{"formula": "a free-standing (111) film of 5 cation layers cut from non-polar orthorhombic (Pbcn) HfO2", "case": "indexed on a 4.9 × 5.7 × 5.2 Å cell, with 1 HF taken up on each face per 48 Å² cell", "xc": "r2SCAN+rVV10", "remark": "not checked against measurements", "change from the bulk in the spacing between cation layers 1 and 2 (counted from the surface, mean of both faces) [%]": -0.1, "change from the bulk in the spacing between cation layers 2 and 3 (counted from the surface, mean of both faces) [%]": 0.2}